{"formula": "orthorhombic AlCuSc₂", "sg": "Amm2, #38", "xc": "r²SCAN", "Fermi-level DOS projected onto Sc 3d orbitals (per eV per Sc atom)": 0.98, "Fermi-level DOS projected onto Cu 3d orbitals (per eV per Cu atom)": 0.11, "Fermi-level DOS projected onto Al 3p orbitals (per eV per Al atom)": 0.34}
{"formula": "rhombohedral ReScNa₂O₆", "sg": "R3̄, #148", "xc": "r²SCAN", "valence-band separation Ev1 − Ev2 [eV]": 0.00}